First-principles data

optB88-vdW gives the (010) surface of Fe4Co in Fmmm (4.0 Å film) a DOS within ~0.2 eV of EF of 1.043 states/eV per atom and a highest spin magnetic moment among all atomic sites of 2.685 μB.
N12 predicts that a tetragonal Al1 Ga1 In2 Te4(100) slab in I-42m (8.3 Å slab) (remark: doubtful: it includes the strain energy of another functional's geometry) has a surface energy per unit area of 0.09 J/m^2.
LDA predicts that a (110)-oriented slab of Al1 Cr1 (about 11 Å thick, with indium in place of the outermost aluminum) (remark: doubtful) has a workfunction of 4.36 eV.
r2SCAN gives tetragonal O5 Ti4 in I4/m an average volume per atom of 10.1 Å^3/atom.
vdW-DF2 predicts that In(Cd) in hexagonal Ba1 Cd1 O1 Se1 in P63mc (on 1 of 8 sublattice sites) (remark: doubtful: it includes the strain energy of another functional's geometry) has a substitution energy E_sub of 0.78 eV.
HSE06 gives hexagonal B1 C7 Nb4 in P-6m2 a calculated VBM–CBM gap of 0.00 eV.
SCAN predicts that a neutral Pd vacancy in Rh2PdSn in I4/mmm (32-atom cell, from the pure elements) (remark: doubtful: it includes the strain energy of another functional's geometry) has a ΔEf of 0.99 eV.
SCAN+rVV10 predicts that neutral V(H) (site 3 of 3) in tetragonal Ca1 H4 K1 Rb1 in I4mm (35-atom cell, μi = μi(pure element)) (remark: doubtful: it includes the strain energy of another functional's geometry) has a ΔEf of 1.37 eV.
r2SCAN predicts that hexagonal Hf1 N4 Nb2 Zr1 in P-6m2 has an a-axis lattice constant of 3.050 Å and a cell parameter along the c axis of 11.12 Å.
rev-vdW-DF2 gives monoclinic In8 S3 Se5 in Cm a mixing energy relative to InS and InSe in the R-3m structure of 3.000 meV atom⁻¹.
PBEsol+SOC predicts that the (111) surface of NbW in Fd-3m (18.5 Å film) has a DOS within ~0.2 eV of EF of 0.737 states/eV per atom.
B3PW91 predicts that orthorhombic Ba1 Cu1 Sc1 Se3 in Cmcm has a calculated VBM–CBM gap of 1.84 eV.
r2SCAN predicts that Sr3Cu2Ge3 in Cmcm has an average volume per atom of 24.6 Å^3/atom.
HSE06 predicts that tetragonal Au3 Ca1 Mg2 in P4/mmm has a bulk modulus of 71 GPa.
PBEsol predicts that a h-ScRuSi(10-10) slab (5.9 Å slab) has a surface energy per unit area of 2.42 J/m^2.
PBEsol predicts that a (110)-oriented slab of Mn1 Ti1 W2 (about 9 Å thick, with zirconium in place of the outermost titanium) has a mean nearest-neighbor separation of 2.553 Å, a vertical distance between the top and bottom atoms of 7.106 Å and a nearest-neighbour distance from a substitution site to the rest of the slab of 2.701 Å.
PBEsol gives a tetragonal Bi1 Se1 Y1(100) slab in P4/nmm (8.4 Å slab) a VBM depth below vacuum of 4.58 eV.
rVV10 predicts that Se(Te) in tetragonal Te2 V3 in I4/mmm (on 1 of 10 sublattice sites) has a DOS within ~0.4 eV of EF of 0.768 states/eV per atom.
PBEsol0+SOC gives neutral V(O) (site 3 of 8) in monoclinic Ca1 O12 Sn4 Sr3 in Pm (periodic cell with 40 atoms) a calculated largest energy gap near the Fermi level of 2.396 eV and a calculated occupied-unoccupied gap of 2.396 eV.
r²SCAN+SOC gives neutral C(i) in orthorhombic B5 Ir3 Mo2 in Imm2 (periodic cell with 50 atoms) a DOS within ~0.4 eV of EF of 0.380 states/eV per atom.
PBEsol predicts that BiTeS in C2/m has an a-axis lattice constant of 14.78 Å, a b-axis lattice constant of 4.262 Å, a cell parameter along the c axis of 5.627 Å, a density of 6.918 g/cc, a mean nearest-neighbor separation of 2.758 Å and a β (conventional cell) of 93.13 °.
r2SCAN gives tetragonal Fe2 V3 in P4/mmm (remark: doubtful) a DOS within ~0.2 eV of EF of 0.788 states/eV per atom and a highest spin magnetic moment among all atomic sites of 2.532 μB.
r2SCAN gives Se(Ti) in monoclinic Ba2 O4 Ti1 in P21/c (on 1 of 4 sublattice sites) an a-axis lattice constant of 6.068 Å, a b-axis lattice constant of 7.663 Å, a cell parameter along the c axis of 12.17 Å, an average bond length at the dopant site (4 nearest neighbors) of 1.974 Å and a change in average atomic volume of 1.956 %.
PBEsol predicts that neutral Zr(Ti) (site 1 of 2) in triclinic N7 Ti3 Zr4 in P-1 (periodic cell with 28 atoms) has a DOS within ~0.4 eV of EF of 0.364 states/eV per atom.